Relaxed structures from a DFT study of Ge on As's site at the perfect screw dislocation in GaAs (F-43m)

They can include metastable forms and reference structures, such as a clean host or a free molecule. Learned potentials proposed many of the starting structures, and made any amorphous part.

The defect in the dipole's cell (As287Ga288Ge, charge +1), relaxed in r2SCAN:
576
Lattice="21.2493 -19.6576 2.0034 20.655 19.6576 -2.0062 0 0 16.0337" pbc="T T T"
Ga 30.109 10.232 -0.972
As 27.777 9.466 -0.759
Ga 13.836 6.887 -0.676
As 13.843 9.339 -0.746
As 25.471 6.179 -0.569
Ga 16.155 10.176 -0.6
Ga 23.125 10.258 -0.574
As 16.154 12.632 -0.564
Ga 25.43 13.558 -0.599
As 18.511 6.123 -0.509
Ga 20.822 6.962 -0.492
As 20.811 9.419 -0.536
As 23.114 12.717 -0.513
Ga 18.461 13.474 -0.478
Ga 18.539 3.67 -0.361
As 18.44 15.928 -0.328
Ga 20.738 16.782 -0.301
Ga 40.732 0.401 0.025
As 20.665 19.232 -0.03
Ga 5.788 0.485 0.109
Ga 30.023 0.529 0.308
As 25.705 -3.653 0.383
Ga 14.118 -2.954 0.385
As 5.686 2.925 0.385
Ga 35.972 3.6 0.435
Ga 28.022 -2.81 0.461
As 33.67 2.722 0.609
Ga 8 3.7 0.62
As 11.85 -3.881 0.693
As 8.007 6.166 0.734
As 30.405 -6.939 0.832
Ga 11.81 -6.297 0.775
Ga 31.292 6.953 0.906
As 10.334 9.404 0.98
As 31.292 9.412 0.983
As 9.458 -6.969 1.118
Ga 10.326 6.944 1.062
Ga 32.716 -6.144 1.2
As 28.945 6.251 1.213
Ga 12.666 10.174 1.211
As 32.7 -3.665 1.29
As 12.723 2.785 1.33
Ga 28.966 3.826 1.288
Ga 26.617 10.28 1.287
As 15.016 6.088 1.372
Ga 24.306 6.994 1.444
As 17.324 9.377 1.421
As 24.298 9.453 1.414
As 26.615 12.743 1.358
Ga 14.981 13.448 1.427
Ga 7.039 -2.766 1.524
Ga 15.027 3.631 1.521
As 21.993 6.155 1.519
Ga 17.33 6.92 1.473
Ga 19.636 10.215 1.469
As 19.625 12.671 1.52
Ga 21.934 13.513 1.515
As 4.739 -3.638 1.58
Ga 35.029 -2.926 1.583
As 26.672 2.904 1.575
As 10.709 -0.567 1.66
As 19.712 2.851 1.679
Ga 22.015 3.698 1.664
As 21.9 15.967 1.676
As 34.886 -0.48 1.902
Ga 12.941 0.37 1.919
Ga 26.616 0.434 1.9
As 17.5 -0.451 2.024
As 24.345 -0.395 1.981
Ga 2.284 0.44 2.001
Ga 19.793 0.403 1.971
Ga 37.21 0.369 2.004
As 6.957 -0.33 2.093
As 20.008 -16.806 2.296
Ga 22.308 -15.951 2.308
As 22.199 -3.689 2.287
Ga 17.568 -2.904 2.277
Ga 24.503 -2.837 2.324
As 22.284 -13.496 2.448
As 19.922 -6.986 2.445
Ga 22.232 -6.144 2.448
As 15.267 -3.749 2.406
As 37.167 2.811 2.392
Ga 4.532 3.733 2.407
Ga 17.623 -12.747 2.496
Ga 24.594 -12.658 2.52
As 17.619 -10.285 2.548
As 24.594 -10.199 2.549
Ga 19.932 -9.445 2.496
Ga 15.278 -6.205 2.543
As 15.309 -13.589 2.597
As 26.913 -6.899 2.604
As 29.27 -3.62 2.604
Ga 10.608 -2.913 2.613
Ga 26.907 -9.355 2.68
As 9.173 3.016 2.722
Ga 32.482 3.632 2.741
Ga 12.966 -9.477 2.763
As 12.968 -7.026 2.776
Ga 29.245 -6.088 2.781
As 32.478 6.1 2.84
Ga 30.034 0.605 2.898
Ga 30.113 10.248 3.039
Ga 9.073 0.611 3.066
As 11.52 6.11 3.134
As 33.919 -7.033 3.2
Ga 8.288 -6.1 3.186
Ga 11.52 3.643 3.231
As 30.132 3.01 3.255
Ga 13.839 6.916 3.335
Ga 27.786 7.01 3.27
As 13.832 9.376 3.265
As 27.784 9.467 3.264
As 8.312 -3.628 3.359
Ga 31.574 -2.907 3.356
As 25.471 6.185 3.442
Ga 16.151 10.188 3.408
Ga 23.122 10.251 3.434
As 16.144 12.644 3.444
Ga 25.426 13.55 3.402
As 18.503 6.112 3.499
Ga 20.816 6.955 3.514
As 20.808 9.412 3.471
As 23.113 12.708 3.492
Ga 18.454 13.481 3.531
As 36.221 -3.756 3.567
Ga 3.543 -2.833 3.642
As 16.216 2.81 3.584
Ga 18.527 3.655 3.648
Ga 25.496 3.728 3.564
Ga 38.52 -2.908 3.693
As 23.189 2.888 3.685
As 18.426 15.937 3.683
Ga 20.726 16.789 3.712
As 38.455 -0.455 3.947
As 27.916 -0.33 3.882
As 3.388 -0.393 3.988
As 20.96 -0.422 3.996
Ga 16.259 0.371 3.969
Ga 23.238 0.437 3.969
Ga 40.745 0.4 3.999
As 20.64 19.239 3.99
As 13.932 -0.48 4.069
Ga 5.653 0.441 4.072
Ga 33.896 0.36 4.055
As 23.48 -16.769 4.289
Ga 18.821 -16.002 4.33
As 18.736 -3.725 4.294
Ga 21.036 -2.873 4.264
As 31.66 -0.566 4.321
Ga 18.76 -6.181 4.444
As 25.696 -3.634 4.389
Ga 14.074 -2.926 4.392
Ga 28.002 -2.767 4.45
As 5.708 2.91 4.395
As 18.8 -13.543 4.479
As 25.761 -13.47 4.53
Ga 21.111 -12.698 4.461
As 21.105 -10.239 4.502
Ga 23.419 -9.398 4.537
As 16.452 -7.02 4.532
As 23.412 -6.938 4.476
Ga 35.98 3.627 4.46
Ga 14.145 -12.765 4.645
Ga 16.456 -9.477 4.569
Ga 25.728 -6.095 4.566
As 33.679 2.779 4.649
Ga 28.073 -12.649 4.7
As 14.146 -10.311 4.717
As 28.076 -10.197 4.706
As 11.742 -3.661 4.679
Ga 7.994 3.836 4.681
As 30.412 -6.963 4.848
Ga 11.758 -6.147 4.776
As 7.985 6.258 4.757
Ga 30.401 -9.418 4.935
Ga 31.286 6.936 4.908
As 10.337 9.415 4.991
As 31.289 9.399 4.986
As 9.45 -6.945 5.135
Ga 10.33 6.958 5.07
Ga 32.765 -6.294 5.2
As 28.962 6.166 5.234
As 32.803 -3.879 5.281
Ga 28.966 3.699 5.349
Ga 12.665 10.183 5.251
Ga 26.605 10.291 5.292
As 12.717 2.736 5.368
As 15.011 6.073 5.377
As 17.323 9.373 5.425
As 24.293 9.449 5.423
As 26.599 12.744 5.369
Ga 14.979 13.445 5.448
Ga 7.059 -2.809 5.498
Ga 15.024 3.608 5.537
As 21.987 6.156 5.527
Ga 17.326 6.914 5.481
Ga 24.3 6.99 5.453
Ga 19.637 10.214 5.476
As 19.629 12.673 5.524
Ga 21.941 13.517 5.52
As 4.745 -3.653 5.579
Ga 35.074 -2.958 5.59
As 26.648 2.919 5.585
Ga 9.037 0.558 5.672
As 19.711 2.851 5.683
Ga 22.015 3.701 5.667
As 21.912 15.974 5.676
As 35.136 -0.509 5.936
Ga 19.777 0.4 5.946
Ga 26.746 0.475 5.868
As 17.496 -0.46 5.971
As 6.831 -0.387 6.023
As 24.437 -0.378 5.984
Ga 2.277 0.439 6.045
Ga 37.377 0.371 6.017
Ga 12.845 0.33 6.135
As 20.006 -16.809 6.299
Ga 22.306 -15.96 6.311
As 22.209 -3.68 6.302
Ga 17.558 -2.91 6.271
Ga 24.512 -2.824 6.341
As 15.259 -3.759 6.386
As 37.193 2.807 6.395
Ga 4.528 3.731 6.389
As 22.286 -13.503 6.454
Ga 17.628 -12.737 6.508
Ga 24.596 -12.661 6.528
Ga 19.935 -9.438 6.508
As 19.927 -6.98 6.458
Ga 15.275 -6.215 6.538
Ga 22.238 -6.138 6.459
As 15.316 -13.571 6.617
As 17.623 -10.277 6.562
As 24.589 -10.206 6.556
As 26.901 -6.924 6.607
As 29.228 -3.647 6.585
Ga 12.961 -9.484 6.737
Ga 26.906 -9.382 6.683
As 12.958 -7.027 6.723
As 9.167 2.872 6.655
Ga 29.222 -6.105 6.781
Ga 10.607 -3.014 6.826
Ga 32.433 3.635 6.789
As 31.638 -0.585 6.925
As 32.461 6.102 6.855
Ga 30.109 10.233 7.045
As 10.692 -0.588 7.083
As 11.505 6.104 7.137
Ga 8.268 -6.107 7.207
Ga 31.572 -3.013 7.176
Ga 11.475 3.642 7.206
Ga 27.775 7.026 7.243
As 33.913 -7.026 7.267
As 30.122 2.866 7.329
Ga 13.836 6.89 7.34
As 13.842 9.343 7.27
As 27.776 9.472 7.256
As 8.269 -3.648 7.4
As 25.469 6.181 7.447
Ga 16.154 10.177 7.417
Ga 23.125 10.259 7.443
Ga 25.429 13.558 7.419
As 18.511 6.123 7.508
Ga 20.822 6.962 7.525
As 20.811 9.419 7.481
As 16.152 12.632 7.453
As 23.114 12.717 7.504
Ga 18.46 13.474 7.538
As 36.214 -3.762 7.606
Ga 3.559 -2.825 7.644
As 16.24 2.817 7.6
Ga 25.489 3.723 7.598
Ga 38.511 -2.911 7.715
As 23.18 2.888 7.69
Ga 18.539 3.67 7.656
As 18.439 15.928 7.689
Ga 20.736 16.782 7.716
Ga 33.803 0.314 7.87
Ga 23.226 0.435 7.94
As 38.459 -0.463 8.014
As 3.485 -0.38 8.001
As 20.931 -0.418 7.989
As 27.789 -0.395 7.959
Ga 16.424 0.38 7.973
Ga 40.734 0.399 8.035
As 20.663 19.233 7.985
As 14.184 -0.502 8.057
Ga 5.788 0.484 8.126
As 23.472 -16.767 8.301
Ga 18.833 -15.993 8.34
As 18.721 -3.718 8.3
Ga 21.023 -2.87 8.268
As 25.696 -3.656 8.398
Ga 14.119 -2.954 8.402
Ga 29.991 0.563 8.36
As 5.686 2.925 8.402
As 18.807 -13.539 8.487
As 25.762 -13.47 8.541
Ga 21.115 -12.698 8.467
As 21.107 -10.241 8.51
Ga 23.418 -9.403 8.547
As 16.439 -7.013 8.542
As 23.409 -6.947 8.485
Ga 18.75 -6.177 8.452
Ga 28.014 -2.82 8.495
Ga 35.973 3.601 8.455
Ga 16.446 -9.473 8.579
Ga 25.722 -6.11 8.573
As 33.669 2.726 8.631
Ga 8 3.7 8.638
Ga 14.131 -12.751 8.659
Ga 28.069 -12.629 8.744
As 14.125 -10.285 8.725
As 28.075 -10.18 8.731
As 11.85 -3.88 8.71
Ga 11.81 -6.297 8.791
As 8.007 6.166 8.751
Ga 30.407 -9.406 8.947
As 30.404 -6.945 8.852
Ga 31.292 6.953 8.924
As 10.334 9.405 8.998
As 31.293 9.413 9
As 9.459 -6.968 9.135
Ga 10.326 6.944 9.08
Ga 32.714 -6.144 9.215
As 28.941 6.264 9.226
Ga 12.665 10.178 9.227
As 32.69 -3.673 9.321
As 12.723 2.786 9.347
Ga 28.958 3.843 9.298
Ga 26.617 10.28 9.305
As 15.016 6.09 9.389
As 17.323 9.378 9.438
As 24.298 9.453 9.431
As 26.615 12.743 9.376
Ga 14.978 13.452 9.443
Ga 7.039 -2.766 9.541
Ga 15.027 3.632 9.538
As 21.994 6.155 9.536
Ga 17.33 6.921 9.49
Ga 24.307 6.995 9.461
Ga 19.636 10.216 9.487
As 19.624 12.671 9.537
Ga 21.933 13.513 9.533
As 4.738 -3.638 9.597
Ga 35.023 -2.925 9.598
As 26.67 2.904 9.589
As 10.709 -0.566 9.677
As 19.713 2.851 9.696
Ga 22.016 3.697 9.682
As 21.898 15.967 9.693
As 34.908 -0.482 9.927
Ga 12.941 0.37 9.936
Ga 26.609 0.431 9.909
As 17.502 -0.451 10.041
As 24.338 -0.397 9.994
Ga 2.282 0.439 10.018
Ga 19.795 0.402 9.988
Ga 37.22 0.368 10.014
As 6.956 -0.33 10.111
As 20.007 -16.808 10.313
Ga 22.307 -15.954 10.325
As 22.196 -3.69 10.303
Ga 17.568 -2.904 10.295
Ga 24.499 -2.839 10.341
As 15.268 -3.749 10.423
As 37.168 2.811 10.411
Ga 4.531 3.733 10.424
As 22.282 -13.499 10.465
Ga 17.622 -12.747 10.513
Ga 24.592 -12.662 10.536
Ga 19.931 -9.446 10.513
As 19.921 -6.987 10.462
Ga 22.23 -6.145 10.465
As 15.309 -13.588 10.614
As 17.619 -10.286 10.565
As 24.59 -10.204 10.566
As 26.905 -6.909 10.62
Ga 15.278 -6.205 10.56
As 29.268 -3.635 10.607
Ga 10.608 -2.913 10.63
Ga 26.901 -9.362 10.697
As 9.172 3.016 10.739
Ga 12.967 -9.477 10.779
As 12.968 -7.026 10.792
Ga 29.231 -6.092 10.795
Ga 32.481 3.629 10.776
As 32.48 6.1 10.857
Ga 30.055 0.615 10.954
Ga 9.072 0.611 11.083
Ga 30.114 10.247 11.056
As 33.917 -7.031 11.218
Ga 8.288 -6.1 11.203
Ga 11.52 3.643 11.248
As 11.52 6.111 11.151
As 30.121 3.027 11.257
Ga 27.787 7.009 11.29
As 13.831 9.378 11.282
As 27.784 9.466 11.283
As 8.312 -3.628 11.376
Ga 31.561 -2.846 11.367
Ga 13.838 6.918 11.352
Ga 16.15 10.19 11.425
Ga 25.426 13.549 11.419
As 18.504 6.112 11.516
As 25.472 6.185 11.459
Ga 20.816 6.955 11.531
As 20.808 9.412 11.488
Ga 23.122 10.251 11.452
As 16.142 12.646 11.461
As 23.112 12.708 11.509
Ga 18.453 13.483 11.549
As 36.218 -3.754 11.583
As 16.216 2.811 11.601
Ga 25.499 3.727 11.58
Ga 38.516 -2.906 11.709
Ga 3.542 -2.833 11.66
As 23.191 2.888 11.702
Ga 18.527 3.655 11.666
As 18.424 15.939 11.7
Ga 20.724 16.79 11.73
As 27.905 -0.326 11.886
As 38.457 -0.454 11.965
As 3.385 -0.393 12.006
As 20.962 -0.421 12.014
Ga 16.26 0.371 11.986
Ga 23.242 0.437 11.986
Ga 40.745 0.4 12.016
As 20.637 19.24 12.01
As 13.933 -0.48 12.086
Ga 33.878 0.343 12.081
Ga 5.651 0.441 12.09
As 23.479 -16.77 12.306
Ga 18.82 -16.001 12.347
As 18.737 -3.724 12.312
Ga 21.037 -2.873 12.282
Ge 31.67 -0.554 12.297
As 25.697 -3.635 12.402
Ga 14.075 -2.926 12.409
Ga 28.004 -2.764 12.447
As 5.707 2.91 12.412
As 18.801 -13.543 12.496
As 25.76 -13.471 12.547
Ga 21.111 -12.698 12.478
As 21.105 -10.239 12.519
As 16.452 -7.019 12.549
As 23.411 -6.939 12.493
Ga 18.76 -6.18 12.461
Ga 35.982 3.638 12.479
Ga 16.457 -9.476 12.586
Ga 23.418 -9.398 12.554
Ga 25.726 -6.095 12.581
Ga 14.146 -12.763 12.664
Ga 28.072 -12.649 12.718
As 14.146 -10.309 12.734
As 28.075 -10.197 12.722
As 11.742 -3.661 12.696
As 33.694 2.779 12.673
Ga 7.994 3.836 12.698
Ga 11.758 -6.147 12.792
As 7.985 6.258 12.774
As 30.413 -6.961 12.861
Ga 31.289 6.936 12.925
Ga 30.4 -9.414 12.952
As 10.338 9.416 13.008
As 31.289 9.399 13.003
Ga 10.33 6.959 13.087
As 9.45 -6.945 13.152
Ga 32.767 -6.288 13.223
As 32.803 -3.882 13.285
As 28.966 6.16 13.253
Ga 12.665 10.181 13.271
Ga 26.606 10.289 13.311
As 12.717 2.736 13.385
Ga 28.972 3.691 13.368
As 15.01 6.073 13.393
As 17.322 9.374 13.441
As 24.293 9.447 13.44
As 26.599 12.742 13.387
Ga 7.059 -2.809 13.515
As 21.988 6.155 13.544
Ga 17.325 6.915 13.497
Ga 24.301 6.989 13.471
Ga 19.636 10.215 13.492
As 19.629 12.673 13.54
Ga 14.979 13.447 13.467
Ga 21.94 13.517 13.537
As 4.745 -3.654 13.597
Ga 35.064 -2.955 13.605
As 26.651 2.919 13.603
Ga 15.024 3.608 13.554
Ga 9.037 0.558 13.689
As 19.711 2.851 13.7
Ga 22.016 3.7 13.684
As 21.911 15.975 13.693
Ga 26.75 0.474 13.877
As 17.497 -0.46 13.988
As 35.15 -0.507 13.957
As 6.83 -0.388 14.04
As 24.441 -0.379 14.005
Ga 19.779 0.4 13.964
Ga 37.38 0.371 14.039
Ga 2.274 0.439 14.064
Ga 12.845 0.33 14.151
As 20.006 -16.809 14.316
Ga 22.306 -15.959 14.328
As 22.212 -3.678 14.32
Ga 17.559 -2.909 14.289
As 15.26 -3.759 14.403
Ga 24.518 -2.825 14.356
As 37.196 2.808 14.411
Ga 4.528 3.732 14.406
As 22.286 -13.503 14.471
Ga 17.632 -12.73 14.525
Ga 24.596 -12.66 14.545
Ga 19.938 -9.435 14.525
As 19.929 -6.977 14.476
Ga 22.24 -6.136 14.477
As 15.323 -13.561 14.635
As 17.626 -10.272 14.579
As 24.59 -10.205 14.573
As 26.904 -6.921 14.621
Ga 15.275 -6.215 14.555
As 29.237 -3.64 14.59
Ga 26.907 -9.379 14.699
As 12.958 -7.027 14.74
As 9.166 2.872 14.671
Ga 12.961 -9.483 14.754
Ga 29.224 -6.096 14.791
Ga 10.607 -3.014 14.842
Ga 32.446 3.636 14.795
As 31.642 -0.574 14.887
As 32.463 6.103 14.872
As 10.691 -0.588 15.1
Ga 8.267 -6.107 15.224
Ga 31.582 -2.985 15.174
Ga 11.475 3.641 15.222
As 11.505 6.103 15.154
As 33.915 -7.028 15.287
Ga 27.779 7.018 15.264
As 8.269 -3.649 15.417
As 30.134 2.858 15.353
As 36.214 -3.758 15.621
As 16.24 2.816 15.616
Ga 25.491 3.721 15.616
Ga 38.51 -2.91 15.733
Ga 3.559 -2.825 15.661
As 23.181 2.887 15.708
Ga 33.775 0.303 15.866
As 38.456 -0.462 16.041
As 3.485 -0.38 16.018
As 20.933 -0.417 16.007
As 27.796 -0.388 15.983
Ga 16.424 0.38 15.989
Ga 23.23 0.435 15.961
As 14.184 -0.503 16.073
As 23.472 -16.766 16.318
As 18.722 -3.717 16.317
Ga 21.025 -2.869 16.285
Ga 18.834 -15.991 16.357
As 18.81 -13.537 16.504
Ga 21.117 -12.695 16.484
As 21.109 -10.239 16.527
As 23.413 -6.944 16.502
Ga 18.751 -6.175 16.469
As 25.763 -13.469 16.558
Ga 16.446 -9.472 16.596
Ga 23.421 -9.4 16.563
As 16.44 -7.012 16.56
Ga 25.728 -6.107 16.588
Ga 14.132 -12.748 16.675
As 14.126 -10.284 16.743
As 28.076 -10.177 16.747
Ga 28.069 -12.627 16.761
Ga 30.408 -9.403 16.963
